Computed values

According to HSE06, NaNiF3 (space group Cmcm) has a HSE06 band gap reduction on ferromagnetic spin alignment of 0.19 eV and an Eg (HSE06, FM) of 6.10 eV.
At the r²SCAN level, orthorhombic Zr2OsPt (space group Amm2, #38) shows a formation energy of -0.76 eV atom⁻¹.
Measurements on MnS (Fm-3m) find a density of 4.05 g/cm³ (298 K) and a cohesive energy of 773.7 kJ/mol, or 4.009 eV per atom (298.15 K, atomisation enthalpy at 298 K). At the r2SCAN+rVV10 level, hexagonal MnS (space group P63/mmc, #194) shows a mass density of 4.31 g cm⁻³, an energy relative to competing phases of -70 meV per atom and an E_coh of 4.38 eV atom⁻¹.
According to r2SCAN+rVV10, monoclinic AsTe2 (space group C2/m, #12) has a mass density of 6.20 g cm⁻³, an energy relative to competing phases of 58 meV per atom, an E_coh of 2.64 eV atom⁻¹ and a density of states at the Fermi energy of 0.37 per eV per atom.
At the r2SCAN+rVV10 level, Rb8Pd3Sb8 (space group C2/m) shows a calculated energy gap of 0.78 eV.
At the r²SCAN level, monoclinic Ba2Cd(CN)6 (space group C2, #5) shows a V/N of 21.5 Å³ per atom.
At the r2SCAN+rVV10 level, rhombohedral TlMgBr3 (space group R-3, #148) shows a V/N of 31.6 Å³ per atom.
According to HSE06, monoclinic ThCN (space group C2/m, #12) has a calculated energy gap of 2.46 eV.